formula & symmetry & theory & remark & result \\
\hline
tetragonal ordered Sr$_{0.5}$Ba$_{0.5}$NbO$_3$ & P4/mmm & LAK & - & density of states within about 0.2 eV of the Fermi level 0.265 states/eV per atom \\
tetragonal LiZr$_2$Mo & P4/mmm & DFT-PBEsol & doubtful: it relaxed to a cell whose proportions differ from the given one's by over 8% & density of states within about 0.2 eV of the Fermi level 1.062 states/eV per atom; mean Fermi velocity 2.937 10⁵ m/s \\
orthorhombic MoPtAl & Cmmm & hybrid DFT (HSE06) & - & density of states within about 0.2 eV of the Fermi level 0.261 states/eV per atom \\
EuMg5 & P6/mmm & LDA+U & - & density of states within about 0.2 eV of the Fermi level 0.567 states/eV per atom; spin polarisation near the Fermi level -4.31 %; largest spin moment on one atom 6.783 μB \\
hexagonal ReSTe & P6$_3$mc & optB88-vdW & - & density of states within about 0.2 eV of the Fermi level 0.877 states/eV per atom; shear modulus (Hill average) 22.33 GPa; Young's modulus (Hill average) 57.96 GPa; elastic constant C11 107.1 GPa; elastic constant C12 33.25 GPa; elastic constant C13 28.05 GPa \\
Ti5Ni3 & Im-3m & HSE12s & - & density of states within about 0.2 eV of the Fermi level 1.242 states/eV per atom \\
monoclinic MnFeB$_8$ & P2/m & hybrid DFT (HSE06) & - & density of states within about 0.2 eV of the Fermi level 0.095 states/eV per atom; spin polarisation near the Fermi level -41.20 %; largest spin moment on one atom 0.857 μB \\
tetragonal Sr$_2$Pt$_3$LiSb$_4$ & P-4m2 & vdW-DF-C09 & - & density of states within about 0.2 eV of the Fermi level 0.362 states/eV per atom \\